Calculated properties

## CoNi₆Ga intermetallic [R3̄m]
r²SCAN results
E_form: -0.12 eV/atom

## yttrium bismuth oxide (Y₃BiO₆) [I4₁/acd]
r2SCAN+rVV10 results
E_form: -3.27 eV/atom

## hcp Co [P63/mmc]
r²SCAN results
E_form: 0.03 eV/atom
experiment: Co (β, fcc, Fm-3m): formation enthalpy = 0.11 kcal/mol, or 0.00477 eV/atom (298 K, relative to α hexagonal Co)

## lanthanum zinc oxide (La₂ZnO₄) [P2₁/c], no spin
r2SCAN+rVV10 results
E_form: -3.08 eV/atom

## La₂SiN₂S₂ [P1̄]
r2SCAN+rVV10 results
E_form: -1.89 eV/atom

## iron aluminum germanide (Fe₆Al₉Ge) [P4mm]
r²SCAN results
E_form: -0.18 eV/atom

## GeIrO4 [P21/c]
r²SCAN results
E_form: -1.37 eV/atom

## Cu₃MgSi₄O₁₂ [Pmc2₁]
r2SCAN+U results
E_form: -2.40 eV/atom